Computed values

r2SCAN ΔSCF gives a Hf atom (bonded to 6 O at 1.99 to 2.36 Å; 2.7 Å into the monoclinic HfO2(001) from the electrode's outer plane) in a stack of TiN(111)/m-HfO2(001)/TiN(111) stack (remark: atoms' shifts narrowly missed their lab check; one small model of the interface; a final state screened by an electron from the metal, up to 1 eV under the poorly screened one; the oxide's binding energies are probably too high) a Hf 4f binding energy relative to gas-phase HfF4 (solid referenced to the Fermi level, gas to the vacuum level) of -8.77 eV.